Compound, Space group, Case, Functional, Remark, Result
Sr2Pd2Ga, C2/c, "(010) surface, 11.9 Å film", WC, -, work function 2.10 eV
MnNiN2, No. 122, "(110) face, 9.0 Å slab", rev-vdW-DF2, -, density of states within about 0.2 eV of the Fermi level 0.677 states/eV per atom
Ca4Al3GaO10, No. 8, -, N12, -, theoretical band gap 3.37 eV
BaZnP, -, "(010) surface slab, film thickness ~12 Å, plane indexed on the ordered lattice, Cd replacing the outermost Zn atoms", DFT (PBEsol), -, ionization energy 3.06 eV
In5BN3P3, No. 156, -, SCAN, -, density of states within about 0.4 eV of the Fermi level 0.075 states/eV per atom
LaYSbTe, No. 160, "Pb atom occupying a Sb lattice site (PbSb), 1 in every 7 substituted", HSE06 hybrid DFT, -, density of states within about 0.4 eV of the Fermi level 0.347 states/eV per atom
Ga4Se3S, No. 26, "Br atom occupying a Se lattice site (BrSe) (site 3 of 3), 1 in every 12 substituted", r2SCAN+D3(BJ), -, substitution energy 1.19 eV
Hf6InAl, P4/mmm, "neutral Al-on-Hf antisite (next to 4 Al and 8 Hf), 32-atom cell, from the pure elements", r2SCAN meta-GGA, -, formation energy -0.28 eV
FePd3, No. 194, "Ru atom occupying a Fe lattice site (RuFe), 1 in every 6 substituted", r2SCAN meta-GGA, -, density of states within about 0.4 eV of the Fermi level 0.667 states/eV per atom; spin polarisation near the Fermi level -42.82 %; net spin moment of the cell 24.94 μB; largest spin moment on one atom 3.598 μB
NiZnAs, No. 129, "neutral interstitial Ni (Ni_i), 24-atom host supercell", r2SCAN meta-GGA, -, density of states within about 0.4 eV of the Fermi level 0.443 states/eV per atom
Y5HfP6, No. 12, -, DFT (PBEsol), -, volume 21.0 Å³/atom
WMo3Se7Te, P3m1, "In substituting for W, 1 in 4", HSE06+D3(BJ), "doubtful: the moment doesn't fit the electron count, so bands are partly filled on this k-mesh", net spin moment of the cell 1.5 μB; largest spin moment on one atom 0.193 μB